DFT results

InGa₆P₃NSb₃ in Cm | DFT (PBEsol) (remark: doubtful: the cell and its end members may not have kept one structure) | ΔE_mix vs. Cm InGa₆P₄Sb₃ and Cm InGa₆N₄Sb₃: 35.87 meV atom⁻¹